Computed values

crystal & space group & functional & remark & electron band mass [m_0] \\
\hline
NaBiCl4 & C2/m & DFT (LDA) & doubtful & 0.82 \\
Cs2NbSbW2O12 & C2/m & DFT (r2SCAN) & doubtful & 2.36 \\
Y$_{2}$AlGaO$_{6}$ & R$\bar{3}$ & revPBE & - & 1.78 \\
Zr$_{2}$GeSi$_{3}$N$_{8}$ & Pm & DFT (PBEsol) & doubtful & 0.93 \\
In$_{3}$Ga$_{3}$Se$_{2}$Te$_{4}$ & Cm & PBE+D3(BJ) & - & 0.20 \\
Al$_{4}$SnGeSi$_{2}$O$_{14}$ & Cm & PBE+D3(BJ) & - & 0.44 \\
Pb$_{2}$HfTiO$_{6}$ & I4/m & MS2 & doubtful & 0.28 \\
CdZnSnGeO$_{6}$ & R3 & AM05 & - & 0.21 \\